zinc blende cadmium(II) sulfide, +2% [110] uniaxial strain by r2SCAN -> hole mass (harmonic mean over directions) 0.377 m_e, energy relative to the unstrained cell 1.493 meV/atom, uniaxial stress, positive in tension 0.946 GPa [experiment: unstrained CdS (P63mc): hole mass = 0.8 m_e (300 K)]
tetragonal La$_{2}$Hf$_{2}$O$_{5}$Se$_{2}$ (No. 139), -1.5% biaxial strain parallel to (001) by PBEsol -> hole mass (harmonic mean over directions) 0.518 m_e, energy relative to the unstrained cell 5.710 meV/atom, mean in-plane stress, positive in tension -3.282 GPa
tetragonal silver scandium gallium sulfide (Ag$_{2}$ScGaS$_{4}$) (No. 121) by WC (remark: doubtful) -> hole mass (harmonic mean over directions) 1.042 m_e
GeO2 (C2/m) by r2SCAN (remark: doubtful) -> hole mass (harmonic mean over directions) 3.625 m_e
NaLi2MoF6 (R-3) by r2SCAN (remark: doubtful) -> hole mass (harmonic mean over directions) 8.813 m_e
monoclinic Hf$_{2}$PtSe$_{4}$Te$_{2}$ (No. 8) by r²SCAN+rVV10 -> hole mass (harmonic mean over directions) 0.387 m_e
monoclinic ordered LiSn$_{0.5}$Ge$_{0.5}$S$_{2}$ (No. 8), -1% biaxial strain parallel to (100) by HSE06 (remark: doubtful) -> hole mass (harmonic mean over directions) 0.626 m_e
hexagonal Pb$_{3}$S$_{2}$Se (No. 194) by LDA -> hole mass (harmonic mean over directions) 0.258 m_e
pyrite-type SiN$_{2}$, +1.2% biaxial strain parallel to (001) by LDA (remark: doubtful) -> hole mass (harmonic mean over directions) 0.711 m_e
tetragonal xenon difluoride (No. 139) by r²SCAN+D3(BJ) -> hole mass (harmonic mean over directions) 1.509 m_e
tetragonal CuCdHgGaS$_{4}$ (No. 82) by r2SCAN (remark: doubtful) -> hole mass (harmonic mean over directions) 0.498 m_e
monoclinic ordered Al$_{0.25}$Ga$_{0.75}$SCl (No. 8) by rVV10 (remark: doubtful) -> hole mass (harmonic mean over directions) 1.752 m_e
C10H8As3O6Ta (C2) by HISS (remark: doubtful) -> hole mass (harmonic mean over directions) 2.171 m_e
trigonal GaSF (No. 156), at 2 gigapascals by AK13 -> hole mass (harmonic mean over directions) 2.202 m_e
orthorhombic scandium gallium aluminum phosphide (ScGa$_{2}$Al$_{4}$P$_{7}$) (No. 44) by PBEsol -> hole mass (harmonic mean over directions) 0.463 m_e
rhombohedral sodium mercury phosphide (Na$_{4}$HgP$_{2}$) (No. 166), +0.75% [0001] uniaxial strain by LDA -> hole mass (harmonic mean over directions) 0.652 m_e